crystal & system & theory & remark & log10(θ) at adsorption-desorption equilibrium for the intact molecule, 250 °C, reactions ignored \\
\hline
pristine Ru(0001) & tetrakis(dimethylamido)titanium adsorbed on a full inhibitor layer of bis(dimethylamino)dimethylsilane (bound by SiMe2(NMe2)2 → SiC6H17N2* + ½ H2; 1.9 per nm²), 1.57 nm² cell, gas at 10 Pa & transition-state theory on r²SCAN+rVV10 & not checked against measurements; with estimated vibrations & -9.1 \\
bare W(110) & tricarbonyl(trimethylenemethane)ruthenium adsorbed on a full inhibitor layer of acetylacetone (enol) (bound by Hacac → C5H7O2* + ½ H2; 2.7 per nm²), 1.48 nm² cell, gas at 10 Pa & transition-state theory on r²SCAN+rVV10 & not checked against measurements; with estimated vibrations & -9.7 \\
amorphous Al$_2$O$_3$ surface with an OH density of 7.2 nm⁻² & butyltrihydroxysilane adsorbed, 1.11 nm² cell, gas at 10 Pa & transition-state theory on HSE06-D3(BJ)//r²SCAN+rVV10 & not checked against measurements; one patch of a glass that a learned potential made; the slab has a lower form & 0.0 \\
amorphous SiO$_2$ surface with an OH density of 4.1 nm⁻² & tetraisopropoxohafnium adsorbed on a full inhibitor layer of (dimethylamino)trimethylsilane (bound by SiMe3(NMe2) + H* → SiC3H9* + C2H7N; 2.8 per nm²), less one molecule per cell,, 1.45 nm² cell, gas at 10 Pa & transition-state theory on r²SCAN+rVV10 & not checked against measurements; crowded by its periodic images; one patch of a glass that a learned potential made; the slab has a lower form; with estimated vibrations & -8.3 \\
amorphous HfO$_2$ surface with an OH density of 6.7 nm⁻² & (cyclopentadienyl)tris(dimethylamido)hafnium adsorbed on a full inhibitor layer of acetic acid (bound by AcOH + OH* → C2H3O2* + H2O; 6.7 per nm²), 1.19 nm² cell, gas at 10 Pa & transition-state theory on rev-vdW-DF2//r²SCAN+rVV10 & not checked against measurements; one patch of a glass that a learned potential made; with estimated vibrations & -8.4 \\
NH$_2$/NH-terminated amorphous Si$_3$N$_4$ (4.3 NH$_2$/nm², 4.3 NH/nm²) & (benzene)(1,3-cyclohexadiene)ruthenium adsorbed on a full inhibitor layer of acetylacetone (enol) (bound by Hacac + NH2* → C5H7O2* + NH3; 3.4 per nm²), 1.16 nm² cell, gas at 10 Pa & transition-state theory on HSE06-D3(BJ)//r²SCAN+rVV10 & not checked against measurements; one patch of a glass that a learned potential made; the slab has a lower form; with estimated vibrations & -8.6 \\